Computed values

* TcMoHf in Imma, (110) slab: r2SCAN surface energy per unit area 2.90 J/m²
* chalcopyrite AlCuSe<sub>2</sub>: r2SCAN (remark: no self-trapped carrier was found) self-trapped hole (STH) binding energy 0.00 eV